DFT results

4H-SiC in P6₃mc, Cᵢ–Sc_Si pair, 4H polytype, charge 0, spin 1/2, on the quasi-cubic site of Si, about Cs symmetry, nucleus: Si with 4 C at 1.75 to 1.86 Å, 2.82 Å from the atom with the most spin | hybrid DFT (HSE06) | integrated spin magnetization in the atom's Voronoi volume 0.055 electrons | s-orbital spin population in the atom's PAW sphere 0.010 electrons | p-orbital spin population in the atom's PAW sphere 0.034 electrons | Nd↑ − Nd↓ in the atom's PAW sphere 0.006 electrons
gas-phase oxidative addition Rh(C₂H₄)₂(acac) + CH₃OH → RhH(C₂H₄)₂(CH₃O)(acac), acac: acetylacetonate | ωB97X-D3(BJ) | charge on the rhodium centre in the product by Hirshfeld partitioning 0.49 e
amorphous 3:1:1 indium-gallium-zinc oxide, O atom (bonded to 2 In and 2 Zn; 2.97 Å from the defect) at an O vacancy with one H 2.2 Å away (charge -1; as H on metal; the missing O was bonded to 2 In and 1 Zn; the metals nearest to the vacant site are In at 1.6 Å, Zn at 1.7 Å, In at 2.4 Å, Ga at 3.3 Å and In at 3.5 Å) | HSE06 on r2SCAN geometries (remark: such values missed their lab check; a learned potential made the glass; it may ionize in a larger cell; metals trap two of the electrons, and in HSE06 such forms are almost never as stable as charge +1) | ¹⁷O quadrupole coupling C_Q (eQV_zz/h) 2.77 MHz
amorphous 1:1:2 indium-gallium-zinc oxide, O atom (bonded to 4 Zn; 3.06 Å from the defect) at an O vacancy holding one H (charge +1; as H on metal; the missing O was bonded to 2 Ga and 1 Zn; nearest metals Ga at 1.7 Å, Zn at 2.1 Å, Ga at 2.4 Å, Zn at 3.5 Å and Zn at 3.6 Å) | HSE06 on r2SCAN geometries (remark: such values missed their lab check; a learned potential made the glass) | ¹⁷O quadrupole coupling C_Q (eQV_zz/h) 2.15 MHz
wurtzite AlN in P63mc, C on N's site next to Si on Al's site, charge +1, spin 1/2, about Cs symmetry, nucleus: Al with 3 N at 1.87 to 1.91 Å and 1 C at 1.99 Å, 1.99 Å from the atom with the most spin, mean of 2 alike | DD-PBE0 on HSE06 geometries (remark: the isotropic part lacks core polarization) | isotropic component of the aluminum-27 hyperfine interaction -16.8 MHz | b(²⁷Al) = (A∥ − A_iso)/2 3.53 MHz
the reaction HCOOH* → COOH* + H* on Ru(0001) precovered with 5.9 O per nm², 1.02 nm² cell | optB88-vdW//rev-vdW-DF2 (remark: the same calculation in rev-vdW-DF2 missed its lab check on clean surfaces' barriers; the barrier may be too high, as the path starts above the reactants' lowest state) | activation barrier relative to the adsorbed reactant 0.99 eV | reverse activation energy relative to the separately adsorbed products 0.93 eV | transition-state destabilization relative to the clean surface, both energies referenced to the gas (positive = less stable) 0.46 eV
amorphous 5:1:3 indium-gallium-zinc oxide, In atom (bonded to 7 O at 2.18 to 2.57 Å), defect-free, melt-quenched sample 5 | LAK on r2SCAN geometries (remark: such values missed their lab check, which had only other elements; a learned potential made the glass; the sign means little, as η is near 1) | QCC C_Q for In-115 131 MHz
reconstructed variant of OH-bearing amorphous Al₂O₃, recoil ejection of Al(OH) from the surface, single-trajectory MD, 17.14 eV recoil of the whole Al(OH) group along the outward surface normal, 3 Al-O bonds to the surface, Al 1.63 Å below the highest atom, 1.11 nm² cell, 0 K, departing fragment including ligands taken along by the kicked atoms and excluding any that broke off | r2SCAN molecular dynamics (remark: a learned potential made the glass) | restoring force on the departing fragment at 83.8 fs -1.37 eV/Å
α-cristobalite SiO2(101) with 4.9 single silanols per nm², reaction O-SiMe(OMe)2* + H2O → O-SiMe(OH)(OMe)* + MeOH (co-reactant's ligand exchange; following O-H* + SiMe(OMe)3 → O-SiMe(OMe)2* + MeOH; the grafted Si is bonded to one O of the surface), 1.63 nm² cell | transition-state theory on r2SCAN+rVV10 (remark: this method missed its lab check on barriers; a higher saddle may lie on the way) | decadic logarithm of the unimolecular rate constant (s⁻¹) for reaction of the adsorbed complex at 300 °C 1.5 | decadic logarithm of the unimolecular rate constant (s⁻¹) for reaction of the adsorbed complex at 400 °C 2.9
amorphous In-Ga-Zn oxide (In:Ga:Zn = 1:4:1), Ga atom (bonded to 5 O; 3.66 Å from the defect) at interstitial H (charge +1; as a hydroxyl; nearest metals Zn at 2.4 Å, In at 2.7 Å, In at 2.8 Å, Zn at 2.9 Å and Ga at 3.2 Å) | LAK on r2SCAN geometries (remark: such values missed their lab check; a learned potential made the glass) | ⁷¹Ga quadrupolar coupling constant C_Q 9.5 MHz
isolated Fe adatom at a close-packed step edge of Ir(100) | transition-state theory on r2SCAN+rVV10 (remark: this method missed its lab check on barriers) | intralayer hop rate per path on the terrace, 25 °C 3.9e-06 s⁻¹ | intralayer hop rate per path on the terrace, 100 °C 0.017 s⁻¹ | intralayer hop rate per path on the terrace, 250 °C 220 s⁻¹ | intralayer hop rate per path on the terrace, 400 °C 44000 s⁻¹
MgZn₇Se₈ in F4̄3m, C_Se, site 16e of an ordered alloy, neighbours 3×Zn and 1×Mg, ⟨d⟩ = 2.47 Å, all Δμ = 0 (elemental references) | hybrid DFT (HSE06) (remark: not checked against measurements) | E_form (EF at midgap) 5.75 eV | thermodynamically stable charge state at EF = E_VBM + Eg/2 -1 e | ΔEf(q = +2) with the Fermi energy at the VBM 5.79 eV | ΔEf(q = +1) with the Fermi energy at the VBM 5.97 eV | ΔEf(q = 0) with the Fermi energy at the VBM 6.43 eV | ΔEf(q = -1) with the Fermi energy at the VBM 7.00 eV